Simulation summary

We ran a calculation of effective masses (r2SCAN on HSE06's structure, without spin-orbit coupling) on GaSbO4 [P2/c, no. 13] and found that its hole effective mass in the lightest direction is 1.76 m_e, its hole effective mass in the heaviest direction is 12.16 m_e, its VB1–VB2 splitting at the VBM is 0.39 eV, its smallest vertical gap to the next band up among states near the conduction band edge is 3.73 eV and its smallest separation ΔE_min to the next band for near-edge hole states is 0.10 eV.
We ran a calculation of effective masses (r2SCAN on HSE06's structure, without spin-orbit coupling) on Li3CuS2 [Ibam, no. 72] and found that its hole effective mass in the lightest direction is 0.55 m_e, its hole effective mass in the heaviest direction is 1.92 m_e, its VB1–VB2 splitting at the VBM is 0.43 eV, its smallest vertical gap to the next band up among states near the conduction band edge is 0.60 eV and its smallest separation ΔE_min to the next band for near-edge hole states is 0.36 eV.